{"compound": "CeNiGe", "space_group": "P63/mmc, #194", "method": "r2SCAN meta-GGA", "largest atomic moment [μB]": 0.41, "magnetisation [T]": 0.00, "lead of parallel spins over the best other order [meV per magnetic atom]": -3}
{"compound": "Cs2NpO4", "space_group": "I4/mmm, #139", "method": "r2SCAN+U", "largest atomic moment [μB]": 0.95, "magnetisation [T]": 0.00, "lead of parallel spins over the best other order [meV per magnetic atom]": -13}
{"compound": "BaCu8Mg2V6O26", "space_group": "Pm, #6", "method": "r2SCAN+U", "largest atomic moment [μB]": 0.66, "magnetisation [T]": 0.00, "lead of parallel spins over the best other order [meV per magnetic atom]": -17}
{"compound": "Sc11Ir4In9", "space_group": "Cmmm, #65", "method": "r2SCAN+rVV10", "remark": "the magnetic order is undecided", "largest atomic moment [μB]": 0.29, "magnetisation [T]": 0.02, "size of the spin polarisation at Fermi level [%]": 1, "lead of parallel spins over the best other order [meV per magnetic atom]": 2}